crystal & space group & case & method & avg. NN distance r$_{NN}$ [Å] & film thickness measured between the outermost atomic centers [Å] & closest atom–atom distance [Å] \\
\hline
Sc$_{2}$Ru$_{3}$Al intermetallic & #65 & (100) surface plane, 4.3 Å film & r2SCAN meta-GGA & 2.542 & 3.296 & 2.482 \\